{"compound": "AgCuZnSiSe4", "space_group": "I-4", "method": "PET-OMat-S (machine-learned potential)", "volume [Å³/atom]": 23.4}